## rhombohedral InNbF6 (R-3)
HSE06 hybrid DFT results
calculated Eg^dir: 3.81 eV
calculated band gap in the presence of spin-orbit coupling: 3.77 eV

## orthorhombic C10H11Cl4GaN2 (Cmc2_1)
r²SCAN+rVV10 results
occupation n_2p per N atom: 3.5
centre of gravity of the occupied N 2p states with respect to the top of the valence band: -4.68 eV
occupation n_1s per H atom: 0.7
centre of gravity of the occupied H 1s states with respect to the top of the valence band: -5.48 eV
occupation n_4s per Ga atom: 0.9
centre of gravity of the occupied Ga 4s states with respect to the top of the valence band: -8.03 eV

## rhombohedral Sc2Cr2Co15 (R-3m)
r2SCAN meta-GGA results
Drude plasma frequency: 2.71 eV
rms Fermi velocity ⟨v_F²⟩^(1/2): 1.98 ×10⁵ m/s
interconnect figure of merit ρλ: 17.2 ×10⁻¹⁶ Ω m²
plasma frequency along the direction where it is lowest: 2.69 eV
max. plasma freq.: 2.71 eV
ρ0λ along the best axis: 17.2 ×10⁻¹⁶ Ω m²

## Chevrel phase ErMo6S8
r2SCAN meta-GGA results
occupation n_5d per Er atom: 1.7
occupation n_4d per Mo atom: 5.2
centroid of the occupied Mo 4d PDOS (EF = 0): -2.65 eV
occupation n_3p per S atom: 4.5
centroid of the occupied S 3p PDOS (EF = 0): -3.96 eV

## cubic Ir7Cu (Fm-3m)
r2SCAN meta-GGA results
bulk modulus K: 346 GPa

## tetragonal Fr3NbF8 (I-42m)
r2SCAN meta-GGA results
heat of formation: -3.24 eV per atom

## Cs2Zn3PuF12 (R-3m)
r2SCAN meta-GGA results
magnetic moment at the Pu site: 3.54 Bohr magnetons

## tetragonal Na2CaP4O12 (P4/nbm)
r2SCAN meta-GGA results
⟨q_Bader⟩(Na): 0.90 e
⟨q_Bader⟩(Ca): 1.70 e
⟨q_Bader⟩(P): 3.86 e
⟨q_Bader⟩(O): -1.58 e

## tetragonal Ti2Ni (I4/mcm)
r2SCAN meta-GGA results
electronic density of states at the Fermi level N(EF): 0.97 per eV per atom

## rhombohedral TaNSe (R-3m)
r²SCAN+rVV10 results
heat of formation: -1.17 eV per atom

## orthorhombic CsTlSbF5 (Cmcm)
r2SCAN meta-GGA results
mean Bader atomic volume of cesium: 33.2 Å3
mean Bader atomic volume of thallium: 30.6 Å3
mean Bader atomic volume of antimony: 20.8 Å3
mean Bader atomic volume of fluorine: 15.8 Å3

## orthorhombic Pt2AgB (Cmcm)
r2SCAN meta-GGA results
electronic density of states at the Fermi level N(EF): 0.22 per eV per atom

## cubic Mg6TiO8 (Fm-3m)
r2SCAN meta-GGA results
zz component of the Mg electric-field-gradient tensor in its principal axis system: 0.38 ×10²¹ V/m²
EFG asymmetry parameter η at the Mg site: 0.20
Mg quadrupolar coupling constant CQ (absolute value): 1.84 MHz
highest Mg NQR frequency: 0.547 MHz
zz component of the Ti electric-field-gradient tensor in its principal axis system: 0.00 ×10²¹ V/m²

## CaBiFe2O6 (R3)
HSE06 hybrid DFT results
calculated Eg^dir: 1.20 eV

## orthorhombic HgCdTe2 (Pbcn)
r²SCAN+rVV10 results
bulk modulus divided by modulus of rigidity: 2.31
longitudinal elastic wave velocity (vl): 2.16 km s⁻¹
transverse sound velocity: 1.13 km s⁻¹
Debye velocity: 1.27 km s⁻¹
Debye temp.: 117 K
κ_min: 0.24 W m-1 K-1

## TaNi2Ir (Amm2)
r2SCAN meta-GGA results
(ρλ)_max (worst transport axis): 51.2 ×10⁻¹⁶ Ω m²